harmonic transition-state theory on r2SCAN+rVV10//rev-vdW-DF2 run on decomposition of adsorbed Zn(C2H5)2 to adsorbed Zn(C2H5) and adsorbed C2H5 on Mo(110) with 5.3 preadsorbed I atoms per nm², lateral cell area: 1.12 nm² (remark: the same calculation in rev-vdW-DF2 missed its lab check on clean surfaces' barriers; may be too fast, as any rise to the separated fragments isn't counted) finished: log10 of the forward rate constant in s⁻¹ (200 °C) = 10.7, log10 of the forward rate constant in s⁻¹ (300 °C) = 11.0, log10 of the forward rate constant in s⁻¹ (400 °C) = 11.2, log10 of the reaction probability per collision from the gas (300 °C, if the layer doesn't block it) = 0.0